Q: What does r2SCAN+SOC give for HfTiTa2Ge2(100) (I4mm) (film thickness 3.8 Å)?
A: The workfunction is 3.94 eV.

Q: What does HISS give for Mg4ZnSn3(110) (P4/mmm) (film thickness 9.1 Å)?
A: The calculated band gap E_g is 0.00 eV.

Task: estimate the PET-OMat-S (machine-learned potential) result for neutral antisite niobium on the rhodium sublattice (Nb_Rh) in Nb6FeRh (Pm-3) (vs. pure elements, 32 atoms/cell).
Answer: defect formation energy 1.91 eV

Task: estimate the r2SCAN meta-GGA result for aluminum-site copper (Cu_Al) in Fe3Ni4Al (C2/m) (1-in-4 replacement).
Answer: substitution energy 1.13 eV